DFT results

DFT-LDA gives Mg2Sc6C (space group Fm-3m) a density of states within about 0.4 eV of the Fermi level of 1.224 states/eV per atom. hybrid DFT (HSE06) gives the neutral point defect Vac_Sr in Sr2TlSbO6 (space group R-3) (30-atom cell, from the pure elements) (remark: doubtful: it includes the strain energy of another functional's geometry) a defect formation energy of 10.67 eV. DFT (r2SCAN) gives a (110)-oriented surface of Mg2NiCu (space group Fm-3m) (6.5 Å film) a density of states within about 0.2 eV of the Fermi level of 0.500 states/eV per atom. MACE-MPA-0 (machine-learned potential) gives the point defect Sb_Si (next to 3 Ge and 1 Sn) in Si2GeSn (space group R-3m) (1 in 16) a substitution energy of 0.01 eV. HISS gives the (100) surface of Mg5S4Se (space group I4/mmm) (7.4 Å film) an ionization energy of 5.50 eV. hybrid DFT (HSE06) predicts that the point defect Co_Ni (5-fold site) in Sr2CuNi3Sb4 (space group C222) (1 in 9) has a substitution energy of 1.05 eV. hybrid DFT (HSE06) gives a (001)-oriented surface of MgZrSb (space group P4/nmm) (14.7 Å film) a density of states within about 0.2 eV of the Fermi level of 0.262 states/eV per atom. LAK gives GaAl5P5As (space group P3m1) a calculated widest gap near the Fermi level of 2.016 eV and a calculated gap between filled and empty levels of 2.016 eV. DFT (PBEsol) predicts that a neutral In vacancy in CuIn (space group I4/m) (24-atom cell) has a density of states within about 0.4 eV of the Fermi level of 0.390 states/eV per atom. rev-vdW-DF2 gives GaSbSe2Te (space group P3m1) a density of states within about 0.4 eV of the Fermi level of 0.196 states/eV per atom. HSEsol predicts that the point defect Hg_Ga (13-fold site) in VCo2Ga3 (space group P4/mmm) (1 in 12) has a density of states within about 0.4 eV of the Fermi level of 0.298 states/eV per atom. DFT (r2SCAN) gives a (10-10)-oriented surface of Pd6Ge2S (space group P-62m) (12.0 Å film) a surface energy of 1.34 J/m2.